Formula	Case	Method	Result
gaseous In(O2CH)	name: (formato)indium	ωB97M-V//ωB97X-D3(BJ)	In 5s character of the vertically ionized orbital 46 %; O 2p character of the vertically ionized orbital 33 %; In 5p character of the vertically ionized orbital 13 %; H 1s character of the vertically ionized orbital 5 %; RMS radius of the orbital vacated by vertical ionization 2.0 angstrom
gaseous InFI	name: fluoroiodoindium	ωB97M-V//ωB97X-D3(BJ)	In 5s character of the vertically ionized orbital 41 %; I 5p character of the vertically ionized orbital 30 %; In 5p character of the vertically ionized orbital 15 %; F 2p character of the vertically ionized orbital 8 %; weight of the vertical-ionisation hole orbital outside the span of the occupied free-atom shells 6 %; RMS radius of the orbital vacated by vertical ionization 2.1 angstrom
gaseous In(NCO)2	name: bis(isocyanato)indium	ωB97M-V//ωB97X-D3(BJ)	In 5s character of the vertically ionized orbital 44 %; N 2p character of the vertically ionized orbital 20 %; In 5p character of the vertically ionized orbital 18 %; O 2p character of the vertically ionized orbital 8 %; weight of the vertical-ionisation hole orbital outside the span of the occupied free-atom shells 4 %; RMS radius of the orbital vacated by vertical ionization 2.1 angstrom
gaseous InClBr	name: bromochloroindium	ωB97M-V//ωB97X-D3(BJ)	In 5s character of the vertically ionized orbital 41 %; Br 4p character of the vertically ionized orbital 22 %; Cl 3p character of the vertically ionized orbital 16 %; In 5p character of the vertically ionized orbital 16 %; weight of the vertical-ionisation hole orbital outside the span of the occupied free-atom shells 6 %; RMS radius of the orbital vacated by vertical ionization 2.1 angstrom
gaseous InCl2(OH2)	name: aquadichloroindium	ωB97M-V//ωB97X-D3(BJ)	In 5s character of the vertically ionized orbital 43 %; Cl 3p character of the vertically ionized orbital 31 %; In 5p character of the vertically ionized orbital 18 %; weight of the vertical-ionisation hole orbital outside the span of the occupied free-atom shells 7 %; RMS radius of the orbital vacated by vertical ionization 2.0 angstrom
gaseous InClI	name: chloroiodoindium	ωB97M-V//ωB97X-D3(BJ)	In 5s character of the vertically ionized orbital 37 %; I 5p character of the vertically ionized orbital 27 %; In 5p character of the vertically ionized orbital 16 %; Cl 3p character of the vertically ionized orbital 15 %; weight of the vertical-ionisation hole orbital outside the span of the occupied free-atom shells 5 %; RMS radius of the orbital vacated by vertical ionization 2.2 angstrom
gaseous In(NH2)2	name: diamidoindium	ωB97M-V//ωB97X-D3(BJ)	In 5s character of the vertically ionized orbital 36 %; N 2p character of the vertically ionized orbital 30 %; In 5p character of the vertically ionized orbital 23 %; weight of the vertical-ionisation hole orbital outside the span of the occupied free-atom shells 6 %; RMS radius of the orbital vacated by vertical ionization 1.9 angstrom